Ag3PO4 in P-43n
functional: HSEsol
calculated band gap: 1.68 eV

TaW2MoS8 in P-6m2, No. 187
functional: GFN1-xTB (tight binding)
electronic density of states near the Fermi level (within about 0.4 eV): 0.242 states/eV per atom

ScBiMn2O6 in R3, No. 146, +3.6% uniaxial strain along [0001], other dimensions held
functional: PBE0
magnetic moment per atom: 0.80 Bohr magnetons per atom

PbCdSe2 in P-6m2, No. 187
functional: r2SCAN+rVV10
electronic density of states near the Fermi level (within about 0.2 eV): 0.303 states/eV per atom